Within DFT (PBEsol), CaCu3O4 in Cmmm (remark: doubtful) is found to have a ΔH_f of -1.16 eV per atom. Within DFT (PBEsol), FeBaSi3 in I4mm is found to have a ΔH_f of -0.28 eV per atom. Within DFT (PBEsol), high tridymite (SiO2) is found to have a ΔH_f of -2.86 eV per atom. When SiO2 (cristobalite) is measured, the formation enthalpy is -909.5 kJ/mol (298 K, marked uncertain). ReW3Se7Te in Pm was studied in optB86b-vdW (remark: doubtful: it includes the strain energy of another functional's geometry), where its ΔH_f equals -0.36 eV per atom.